Calculated properties

GGA-PBEsol gives As5 K3 O9 [P31m] (remark: doubtful) a hole effective mass mh* harmonically averaged over directions of 2.006 m_0. PBE+D3 gives HgZnSnS4 [I-4] (remark: doubtful: it includes the strain energy of another functional's geometry) an E_form of -0.49 eV atom⁻¹. PET-OMat-S (machine-learned potential) gives Hf3TiNb2N6 [P-3m1] an atomic volume of 11.2 A^3/atom. r2SCAN+rVV10 gives C2 N4 Nb3 W3 [Cm] a calculated energy gap of 0.00 eV. GGA-PBE gives ordered Hf₀.₅Zr₀.₅O₂ [Pc] (+1.5% biaxial strain in the (010) plane) a unit cell dimension a of 5.152 angstrom, a b lattice parameter of 5.242 angstrom, a cell parameter along the c axis of 5.181 angstrom, a ρ of 7.921 g/cm3, an average nearest-neighbor distance of 2.086 angstrom and a shortest bond length from Zr to its first coordination sphere of 2.067 angstrom. optB88-vdW gives P2 Pb1 Si1 [R3m] (+0.8% biaxial strain in the (0001) plane) an atomic volume of 27.7 A^3/atom. When HgTe (zincblende, F-43m) is measured, the bulk modulus is 43 GPa. GGA-PBEsol gives HgTe [P3221] a bulk modulus B0 of 32 GPa. GGA-PBEsol gives yttrium orthoaluminate [R32] an electron effective mass of 0.48 m_0. r2SCAN+rVV10 gives Nb1 S2 Te2 W1 [P6̄m2] (+0.75% shear strain between [11-20] and [0001]) an average nearest-neighbor distance of 2.617 angstrom, a shortest bond length from S to its first coordination sphere of 2.447 angstrom and a d_max from S to its first coordination shell of 2.448 angstrom. PW91 gives cubic perovskite rubidium cadmium chloride a G_Hill of 13.27 GPa, an isotropic Young's modulus in the Voigt–Reuss–Hill (VRH) scheme of 34.81 GPa, an elastic modulus C11 of 55.57 GPa, an elastic modulus C12 of 18.32 GPa and an elastic modulus C44 of 10.55 GPa. RPBE predicts that NiAg [P4/mmm] (on the lattice of NiCu) has an average Fermi velocity of 3.572 10⁵ m/s and a maximum spin magnetic moment on a single atom of 0.135 μ_B. GGA-PBEsol predicts that ordered Mg₀.₅Cd₀.₂₅Zn₀.₂₅O [C2/m] has an E_form of -1.98 eV atom⁻¹. GGA-PBEsol predicts that Mg2 Pd1 Zn1 [P4/mmm] (+1% uniaxial strain along [001], other dimensions held) has a lowest q = 0 optical phonon frequency ν_opt (minus sign if imaginary) of 95.91 cm⁻¹. r²SCAN predicts that ordered Hf₀.₅Ti₀.₅TaO₄ [C222] has a magnetic moment per atom of 0.11 Bohr magnetons per atom. GGA-PBE predicts that O6 Pb1 Sn1 Sr2 [C2/m] (+4.5% biaxial strain in the (001) plane) has a unit cell dimension a of 10.65 angstrom, a b lattice parameter of 6.159 angstrom, a cell parameter along the c axis of 5.904 angstrom, a ρ of 6.447 g/cm3, an average nearest-neighbor distance of 2.210 angstrom and a shortest bond length from Sn to its first coordination sphere of 2.096 angstrom. GGA-PBE gives Bi3 In3 Sb1 Tl1 [Amm2] (+1.5% biaxial strain in the (001) plane) a d_max from Sb to its first coordination shell of 3.920 angstrom and a strain component in the direction normal to (001) of -2.026 %. PET-OMat-S (machine-learned potential) predicts that ordered Hf₀.₅Ti₀.₅Si₂ [Amm2] (+3% biaxial strain in the (001) plane, other dimensions held) has a strain energy of 27.79 meV per atom and a mean in-plane stress σ∥ (positive = tensile) of 8.982 GPa. PBE+D3 gives Cu1 In1 O6 P2 [C2] an atomic volume of 12.0 A^3/atom. GGA-PBE predicts that Ta2Se8I [I422] (+1.6% biaxial strain in the (001) plane, other dimensions held) has a strain energy of 0.815 meV per atom and a mean in-plane stress σ∥ (positive = tensile) of 0.497 GPa. PET-OMat-S (machine-learned potential) gives Sb4 Si3 [P6₃/m] a lowest q = 0 optical phonon frequency ν_opt (minus sign if imaginary) of -53.81 cm⁻¹. GFN1-xTB (tight binding) gives wurtzite indium(III) nitride [P6₃mc] (+3% biaxial strain in the (10-10) plane) a lowest q = 0 optical phonon frequency ν_opt (minus sign if imaginary) of 69.60 cm⁻¹. PBE+D3(BJ) predicts that Bi1 Sb1 Te2 [P3m1] (+2.4% biaxial strain in the (0001) plane) has a strain component in the direction normal to (0001) of -2.608 %. GFN1-xTB (tight binding) predicts that Ga3AlAs4 [P3m1] (-0.75% uniaxial strain along [0001]) has a lowest q = 0 optical phonon frequency ν_opt (minus sign if imaginary) of 39.30 cm⁻¹. As measured, W0.5Mo0.5C (hexagonal, P-6m2) has a band gap of 0 eV (a metal, no gap). r²SCAN gives ordered W₀.₅Mo₀.₅C [Pmm2] a calculated energy gap of 0.00 eV.